Simulation summary

α-N4Si3 (space group P31c), O(N) (site 3 of 4), on 1 of 16 sublattice sites by DFT-PBE -> substitution energy E_sub 0.77 eV
M'-type O4TaY, N(O) (4-fold site), on 1 of 16 sublattice sites by SevenNet-0 (machine-learned potential) -> substitution energy E_sub 4.94 eV
C15 CaPt2, In(Pt), on 1 of 16 sublattice sites by DFT-PBE -> substitution energy E_sub 0.53 eV
C3GeTi4 (space group P-43m), P(Ge), on 1 of 4 sublattice sites by DFT-PBE -> substitution energy E_sub -2.42 eV
iron cobalt silicide FeCoSi4 (space group R-3m), Ga(Fe), on 1 of 4 sublattice sites by MACE-MPA-0 (machine-learned potential) -> substitution energy E_sub 2.20 eV
Co-Pd compound Co3Pd (space group Pmm2), Ni(Pd), on 1 of 8 sublattice sites by DFT (LDA) -> substitution energy E_sub -0.30 eV
TaWMo2S8 (space group Pmm2), I substituting for S (next to 1 Mo and 2 W), 1 in 16 by DFT (LDA) (remark: doubtful: it includes the strain energy of another functional's geometry) -> substitution energy E_sub 1.22 eV
beryllium telluride BeTe (space group F-43m), Sb(Te), on 1 of 16 sublattice sites by DFT-r2SCAN (remark: doubtful) -> substitution energy E_sub 1.92 eV